We ran PBEsol (partly with r2SCAN force constants) + T-matrix on the Y_Ga defect in alpha-Ga2O3 (R-3c) (electrically neutral) (remark: not checked against measurements) and found that its f_res,min from the phonon scattering phase shifts, sharp or broad resonance is 3.1 THz.

When an ordered monolayer of the alcohol C8H18O (R-OH → RO* + ½ H2, R = octyl) on pristine TiN(100) (3.74 molecules per square nanometre, with 1 in the computational cell) is calculated with r2SCAN+rVV10 on rev-vdW-DF2 geometries (remark: this kind of calculation missed its lab check; such changes were mostly too negative), the work function shift ΔΦ on coating is 0.19 eV.

We ran LC-ωPBE-D3(BJ)/SMD//B3LYP-D4 on Ti–O bond cleavage in Ti(OH)3-OTi(OH)3 (a cluster model of TiO2) by OH⁻ in aqueous solution (explicit solvation by 6 extra waters, 1 molar etchant, hydrolytic mechanism) (remark: this method missed its lab check; the change with temperature is unreliable; the metal has fewer neighbors than in many solids, so may react far more easily than its film; the metal may hold too few waters; ωB97M-V's barriers on metals are below measured ones; forms with a further bridge, which can be much lower, were left out) and found that its log10(k_Eyring/s⁻¹) per bond at 80 °C with 1 mol/L etchant is 7.0.

When Sc on Hf's site next to W on Hf's site in monoclinic HfO2 (P21/c) (charge 0, spin 1/2, about C1 symmetry, nucleus: Hf with 7 O at 2.04 to 2.29 Å, 3.39 Å from the atom with the most spin) is calculated with DD-PBE0 on HSE06 geometries, the net spin within the atom's Voronoi cell is 0.008 electrons.

When the W_In defect in monoclinic ZnGaInO4 (P2/m) (Ga and Zn ordered in rows, charge +2, spin 1/2, on the In site with 6 O at a mean 2.19 Å, about Ci symmetry, nucleus: In with 6 O at 2.13 to 2.29 Å, 3.35 Å from the atom with the most spin, mean of 2 alike) is calculated with PBEsol on HSE06 geometries (remark: sensitive to the k-mesh), the quadrupolar coupling constant CQ of ¹¹⁵In is 157 MHz and the net spin within the atom's Voronoi cell is 0.025 electrons.

When Mo on Si's site at the Frank partial of interstitial type in Si (Fd-3m) (Burgers vector 1/3⟨111⟩, line along ⟨110⟩, fault plane (111), core structure: 5/7 ring, with every atom fourfold, one defect per 15.4 Å of line) is calculated with HSE06 on r2SCAN geometries (remark: not checked against measurements), the most stable charge state at the dislocation core with the Fermi level at mid-gap is 0.00 e, the most stable charge state in the bulk with the Fermi level at mid-gap is 0.00 e, the charge transition level ε(+1/0) at the dislocation core, relative to the bulk VBM is 0.34 eV and the ε(0/-1) − E_VBM in the bulk is 1.12 eV.

When the band of the Si-O stretch of OH bonded to Si (mixed with the motion of the slab's own bonds; 4 modes per cell) at the reacting site before the step O-H* + SiMe3(NC4H8) → O-SiMe2(NC4H8)* + CH4 on amorphous SiO2 with 4.1 OH per nm² (1.5 nm² cell) is calculated with rev-vdW-DF2 (remark: not checked against measurements; one small patch, and a learned potential made the glass), the infrared band strength per cell for out-of-plane polarisation is 220 km/mol.

When a gain peak (mostly the scissor of NH2 bonded to Al; the higher in wavenumber of 2 such) in the infrared difference spectrum (after less before, reacting groups only, field normal to the surface, 20 cm-1 line width) of the step N-H* + N-Hf(NH2)3* → (N)2Hf(NH2)2* + NH3 (earlier: HfCl4 binds at N-H and loses Cl as HCl, then NH3 replaces the grafted group's Cl with NH2, releasing HCl (three times)) on AlN(10-10), with one NH2 on each top Al and one H on each top N (0.9 nm² cell) is calculated with r2SCAN+rVV10 (remark: not checked against measurements; the product may have lower forms), the IR band strength gained per cell, quoted for a single line with the same peak height is 8.4 km/mol.

We ran r2SCAN+rVV10 on the reaction AlMe2(OiPr) → AlMe(OiPr)* + Me* (dissociative adsorption) on pristine Cu(111) surface (lateral cell area of 0.88 nm²) (remark: this method missed its lab check on barriers) and found that its activation energy with respect to the adsorbed reactant is 0.32 eV, its apparent barrier referenced to separated reactants is -1.24 eV, its energy barrier of the reverse step is 0.24 eV and its overall reaction barrier, maximum energy rise from any state to a subsequent state is 0.32 eV.

We ran DFT-r2SCAN on 4H-SiC:S (P63mc, [S] = 1.3×10²¹ cm⁻³, 2.78% of Si sites) (ordered neutral dopant array, h-type site with 4 carbon neighbours, undoped r2SCAN cell, mirror (m) site symmetry, no spin-orbit coupling) (remark: not checked against measurements; another form is close in energy, and other methods may prefer it) and found that its dopant-induced VB edge shift (host-core reference) is 0.042 eV, its Bloch character retained by the valence band edge is 82 % and its S share of the VB edge is 5.3 %.

When Cu(C9H6NO)(H2O)4⁺ (aq) (octahedral, doublet, ligand bound by 1 phenolic O and 1 ring N; ligand, in any protonation state: 8-hydroxyquinolinate) is calculated with ωB97M-V/SMD//B3LYP-D4 with no outer waters, the HOMO energy is -7.863 eV, the E_LUMO (possibly a diffuse state) is -0.355 eV, the continuum-model energy of solvation is -283.0 kJ mol⁻¹ and the dipole moment relative to the centre of mass is 9.93 D.

When monolayer Ga2SSe2 in the α-In2Se3 structure with atomic sequence S–Ga–Se–Ga–Se from bottom to top (optimized from a polar initial structure, lower metal tetrahedrally and upper metal octahedrally coordinated) is calculated with r2SCAN+rVV10 (remark: not checked against measurements), the d(Ga–Se) for 4-fold coordinated Ga is 2.32 angstrom, the d(Ga–S) for 4-fold coordinated Ga is 2.36 angstrom, the closest Ga–Se contact around 6-coordinate Ga is 2.48 angstrom and the distance from 6-coordinate Ga to its farthest Se neighbor is 2.68 angstrom.

We ran r2SCAN+rVV10 on polar orthorhombic (Pca21) ZrO2 with Y on 6.25% of the cation sites and Mo on 3.12% of the cation sites (stress-free, one quasi-random Zr29Y2MoO64 cell, lowest unconstrained path found for polarization reversal in 32 formula units) and found that its transition-state volume per cation is 34.36 Å3 and its calculated band gap (at the transition state) is 2.64 eV.

We ran DFT-r2SCAN on the C_i defect in 3C-SiC (F-43m) (3C polytype, charge +2, D2d symmetry, atom: the defect's C, with 1 C and 2 Si as neighbours) and found that its on-site IFC along the stiffest principal axis (rest of the lattice fixed) is 71.4 eV/Å², its on-site force constant along the intermediate principal axis (all other atoms fixed) is 19.6 eV/Å² and its smallest eigenvalue of the on-site force-constant matrix with all other atoms held fixed is 7.84 eV/Å².

When the Cr_i defect in cubic CaF2 (Fm-3m) is calculated with DFT-HSE06 (remark: a lower state may be missing; this method missed its lab check on levels), the PL band width W(300 K) for hole capture by the +1 state is 0.89 eV.

When rock salt AlN with Mg on 37.5% of the cation sites and W on 12.5% of the cation sites (stress-free, one quasi-random Al24Mg18W6N48 cell) is calculated with DFT-r2SCAN (remark: the same calculation in r2SCAN+rVV10 missed its lab check), the relative energy (wurtzite phase = 0) is 8.3 meV per formula unit.

We ran harmonic transition-state theory on RPBE//rev-vdW-DF2 on the elementary step CH2C* → CH2* + C* on Ni2Al3(10-11) with Al termination and found that its log10 of the forward rate constant in s⁻¹ at 200 °C is -4.9, its log10 of the forward rate constant in s⁻¹ at 300 °C is -1.7, its log10 of the forward rate constant in s⁻¹ at 400 °C is 0.6 and its log10 of the reverse rate constant in s⁻¹ at 300 °C, per site at unit coverages is -5.4.

When the homogeneous gas reaction in which IrCl(CO)3 oxidatively adds CH3CH2I to afford Ir(C2H5)ClI(CO)3 is calculated with ωB97X-D3(BJ), the entropy of reaction at 298 K and 1 bar is -181.2 J/(mol K) and the zero-point energy difference (products minus reactants) is 5.0 kJ mol⁻¹.

When randomly distributed Pd_Ru substitutional defects in hexagonal Ru (P6_3/mmc) (defect-to-lattice-site ratio 3.1:100, frozen ions, orientationally averaged) is calculated with PBEsol + Kubo-Greenwood, the ρ0 is 5.8 μΩ·cm and the residual electrical resistivity normalized by defect concentration is 1.9 μΩ cm per % of sites.

We ran DFT-r2SCAN on an O atom (bonded to 3 Ga; 3.18 Å from the defect) at an O vacancy with two H 3.5 and 4.1 Å away (charge 0; as two H on metals; the missing O was bonded to 1 In and 2 Ga; the metals nearest to the vacant site are Ga at 2.0 Å, In at 2.0 Å, Ga at 2.3 Å, In at 3.0 Å and In at 3.5 Å) in amorphous oxide of In and Ga in the atomic ratio 1:2 (remark: such values missed their lab check; a learned potential made the glass) and found that its ¹⁷O NMR quadrupolar coupling parameter C_Q is 6.38 MHz and its EFG asymmetry parameter η is 0.22.

When a C atom (bonded to H, O and 2 C) of intact adsorbed AlMe2(OiPr) on β-Si3N4(0001) with 6.0 OH and 6.0 NH per nm² (coverage 0.67 per nm²) is calculated with PBEsol ΔSCF on r2SCAN+rVV10 geometries (remark: its lab check passed, but had no case like this; the surface is metastable, as it has a lower form), the C 1s BE (vs. E_vac of the adsorbate-free surface, one-point calibration to experiment) is 291.73 eV.

We ran optB86b-vdW on a bilayer of PtSSe (S-Pt-Se from the bottom) on PtSe2 midway between AbC AcB and AbC BaC stacking (sites lettered from the bottom, anions in capitals, strained to a common lattice) (remark: not checked against measurements; sensitive to the choice of valence shells) and found that its total energy relative to the AbC AcB stacking is 23.08 meV per unit cell and its spacing of the atomic planes bounding the van der Waals gap is 2.896 angstrom.

We ran PBEsol on r2SCAN+rVV10 geometries on TiO2 (anatase, 16 f.u.) with Ti partially replaced by 3 V and 1 Li (lowest-energy configuration found, zero stress, space group P1, axes of the ideal anatase cell with a ≤ b) (remark: this method missed its lab check) and found that its a-axis high-frequency permittivity ε∞ is 6.77, its high-frequency relative permittivity ε∞ in the b direction is 6.58 and its high-frequency dielectric constant along c is 6.23.

When Hf0.5Zr0.5O2, polar orthorhombic phase (Pca21) ((011) film, +2% biaxial strain, Hf16Zr16O64 SQS cell, homogeneous polarization switching via Pbcm with O crossing the cation planes) is calculated with r2SCAN+rVV10, the transition-state volume per cation is 33.27 Å3 and the calculated band gap (at the transition state) is 4.62 eV.